First-principles data

crystal & system & functional & adsorption energy of N2 by HSE06+D4 [eV] \\
\hline
β-AgAlO2 & (100) face, slab: large & the study of adsorption in HSE06+D4 (starting from r2SCAN's structures) & -0.42 \\